First-principles data

Zn diffusion along the Σ17 (410)[001] symmetric tilt grain boundary in fcc Cu; RPBE (remark: the same calculation in r2SCAN missed its lab check; may depend on the cell's width); barrier to zinc migration by an interstitial or interstitialcy mechanism along [1$\bar{4}$0] 1.05 eV